DFT results

| Crystal | Symmetry | Method | Remark | Result |
|---|---|---|---|---|
| PdFe | Pm-3m, No. 221 | DFT (PBE) | not the ground state; doubtful | average DOS within approximately ±0.2 eV of the Fermi level 1.415 states/eV per atom; ρ0λ averaged over transport directions 6.531 10⁻¹⁶ Ω m² |
| MoReTe4 | P-6m2 | DFT (PBE) | - | net magnetic moment μ 0.09 μB per atom |
| KCoAlF6 | Imma, No. 74 | PBE+U | - | cell volume per atom 14.5 Å³ per atom |
| CuAu-ordered In0.5Ga0.5Sb | - | DFT (PBE) | doubtful | elastic stiffness c44 28.76 GPa; Poisson's ratio (Voigt–Reuss–Hill average) 0.274; calculated Vickers hardness (empirical relation) 3.235 GPa; longitudinal wave velocity of the polycrystalline aggregate 3.586 km s⁻¹; transverse wave speed cT in a polycrystalline solid 2.001 km s⁻¹; elastic-constant Debye temperature TD 206.3 K |